Calculated properties

We ran DD-RSH-CAM on Cl on N's site in YAl3N4 (Cm) (an ordered alloy, on the 2a site with 4 Al neighbours at a mean 2.02 Å) and found that its d<sub>min</sub>(Cl–Al), q = +2 is 2.41 Å, its Cl off-site displacement, q = +2 is 0.03 Å, its d<sub>min</sub>(Cl–Al), q = 0 is 2.34 Å and its Cl off-site displacement, q = 0 is 0.90 Å.

When chlorine substituting for nitrogen in AlN (aluminum nitride) is calculated with DD-RSH-CAM (remark: this charge state isn't settled), the d<sub>min</sub>(Cl–Al), q = +2 is 2.28 Å, the Cl off-site displacement, q = +2 is 0.07 Å, the d<sub>min</sub>(Cl–Al), q = 0 is 2.14 Å, the Cl off-site displacement, q = 0 is 0.71 Å, the d<sub>min</sub>(Cl–Al), q = -1 is 2.12 Å and the Cl off-site displacement, q = -1 is 0.75 Å.